{"formula": "Si", "case": "Mn_i center, charge +2, spin 5/2, about Td symmetry, nucleus: Si with 4 Si at 2.35 to 2.36 Å, 4.54 Å from the atom with the most spin, mean of 12 alike", "xc": "hybrid DFT (HSE06)", "Voronoi atomic spin population ρ [electrons]": 0.006, "integrated s spin density inside the atomic PAW sphere [electrons]": 0.001, "local p-channel spin population (PAW-sphere projection) [electrons]": 0.001, "d-orbital spin population in the atom's PAW sphere [electrons]": 0.001}
{"formula": "4H-SiC", "sg": "P63mc", "case": "Ge on Si's site next to interstitial H, 4H polytype, charge 0, spin 1/2, on the quasi-cubic site of Si, about Cs symmetry, nucleus: Si with 4 C at 1.88 to 1.89 Å, 3.95 Å from the atom with the most spin", "xc": "PBEsol on HSE06 geometries", "remark": "this charge is never the stable one", "Voronoi atomic spin population ρ [electrons]": 0.018}